| Crystal | Symmetry | Case | Method | Result |
|---|---|---|---|---|
| TiCrS2(10-10) | P-3m1, no. 164 | 8.8 Å thick | DFT-PBE | mean nearest-neighbour (NN) spacing 2.395 Å; film thickness (nucleus to nucleus) 7.933 Å; smallest interatomic separation 2.325 Å |
| CaCl2 (calcium chloride) | R-3m, no. 166 | 2D sheet, 5-layer | rev-vdW-DF2 | mean nearest-neighbour (NN) spacing 2.744 Å; z_max − z_min of the atomic positions 25.64 Å; average layer spacing d_avg 5.708 Å |
| PdAs2 (palladium diarsenide) | I4/mmm, no. 139 | 2D sheet, 5-layer | PBE+D3(BJ) | mean nearest-neighbour (NN) spacing 2.704 Å; z_max − z_min of the atomic positions 26.64 Å; average layer spacing d_avg 5.800 Å |
| Ta4NbC5 | C2/m | (100) surface, 13.7 Å film | DFT-PBE | mean nearest-neighbour (NN) spacing 2.140 Å; film thickness (nucleus to nucleus) 12.48 Å; smallest interatomic separation 2.021 Å |
| B1 indium nitride(001) | - | 14.1 Å thick | DFT-PBE | mean nearest-neighbour (NN) spacing 2.334 Å; film thickness (nucleus to nucleus) 11.72 Å; smallest interatomic separation 2.326 Å |
| TaGeSi | Fdd2 | (010) surface, 6.5 Å film | DFT (LDA) | mean nearest-neighbour (NN) spacing 2.603 Å; film thickness (nucleus to nucleus) 4.677 Å; smallest interatomic separation 2.516 Å |
| KNaSe(110) | F-43m, no. 216 | 7.7 Å thick | DFT-PBEsol | mean nearest-neighbour (NN) spacing 3.024 Å; film thickness (nucleus to nucleus) 5.588 Å; smallest interatomic separation 2.924 Å |
| tetragonal scheelite bismuth vanadate(001) | - | 11.6 Å thick | DFT-PBEsol | mean nearest-neighbour (NN) spacing 1.818 Å; film thickness (nucleus to nucleus) 10.41 Å; smallest interatomic separation 1.659 Å |
| BiSeI (bismuth selenoiodide) | Pnma, no. 62 | (010) surface, 8.5 Å thick | DFT-r2SCAN | mean nearest-neighbour (NN) spacing 2.774 Å; film thickness (nucleus to nucleus) 7.134 Å; smallest interatomic separation 2.656 Å |
| awaruite (Ni3Fe) | - | (111) surface, 8.2 Å thick | DFT-PBE | mean nearest-neighbour (NN) spacing 2.448 Å; film thickness (nucleus to nucleus) 6.069 Å; smallest interatomic separation 2.427 Å |
| NiAs-type nickel bismuthide(10-10) | - | 10.7 Å thick | DFT-PBEsol | mean nearest-neighbour (NN) spacing 2.598 Å; film thickness (nucleus to nucleus) 9.223 Å; smallest interatomic separation 2.518 Å |
| MoGe2 | Pnma | (100) surface, 12.6 Å film | DFT-PBEsol | mean nearest-neighbour (NN) spacing 2.574 Å; film thickness (nucleus to nucleus) 11.63 Å; smallest interatomic separation 2.539 Å |
| SnSiO4(100) | I-4, no. 82 | 7.9 Å thick | DFT-PBEsol | mean nearest-neighbour (NN) spacing 1.690 Å; film thickness (nucleus to nucleus) 5.520 Å; smallest interatomic separation 1.621 Å |
| GaAlP2(11-20) | P3m1, no. 156 | 3.8 Å thick | DFT-r2SCAN | mean nearest-neighbour (NN) spacing 2.284 Å; film thickness (nucleus to nucleus) 2.267 Å; smallest interatomic separation 2.277 Å |
| AuCuIn8(010) | C222, no. 21 | 17.9 Å thick | DFT-PBEsol | mean nearest-neighbour (NN) spacing 2.729 Å; film thickness (nucleus to nucleus) 14.90 Å; smallest interatomic separation 2.710 Å |
| α-molybdenum disilicide(100) | I4/mmm, no. 139 | 4.8 Å thick | DFT-PBEsol | mean nearest-neighbour (NN) spacing 2.535 Å; film thickness (nucleus to nucleus) 3.017 Å; smallest interatomic separation 2.528 Å |
| Ce2O3 | - | (0001) film, about 12 Å thick, with Se for the outermost O | DFT-PBEsol | mean nearest-neighbour (NN) spacing 2.505 Å; z_max − z_min of the atomic positions 12.11 Å; first-neighbor distance from a substitutional site to the film's host atoms 2.780 Å |
| Li | Fm-3m | (110) surface, 7.6 Å film | DFT-PBEsol | mean nearest-neighbour (NN) spacing 3.040 Å; film thickness (nucleus to nucleus) 6.125 Å; smallest interatomic separation 3.013 Å |
| Cd3S2Se(11-20) | P3m1, no. 156 | 6.4 Å thick | DFT-PBE | mean nearest-neighbour (NN) spacing 2.534 Å; film thickness (nucleus to nucleus) 4.774 Å; smallest interatomic separation 2.488 Å |
| FeNbTe3 | P2_1/m, no. 11 | 2D sheet, 1L | PBE+D3(BJ) | mean nearest-neighbour (NN) spacing 2.664 Å; z_max − z_min of the atomic positions 4.560 Å; a 3.382 Å; b-axis lattice constant 10.27 Å |
| TiCoCuAl(110) | P4mm, no. 99 | 4.0 Å thick | DFT-PBEsol | mean nearest-neighbour (NN) spacing 2.394 Å; film thickness (nucleus to nucleus) 2.301 Å; smallest interatomic separation 2.300 Å |
| t-hafnium oxide(100) | - | 7.2 Å thick | DFT-PBE | mean nearest-neighbour (NN) spacing 2.029 Å; film thickness (nucleus to nucleus) 5.708 Å; smallest interatomic separation 2.012 Å |
| MgZnO2(11-20) | P3m1, no. 156 | 9.9 Å thick | DFT-PBE | mean nearest-neighbour (NN) spacing 1.949 Å; film thickness (nucleus to nucleus) 8.315 Å; smallest interatomic separation 1.887 Å |
| InAlO3(10-10) | P6_3/mmc, no. 194 | 5.6 Å thick | DFT-PBEsol | mean nearest-neighbour (NN) spacing 1.900 Å; film thickness (nucleus to nucleus) 4.657 Å; smallest interatomic separation 1.752 Å |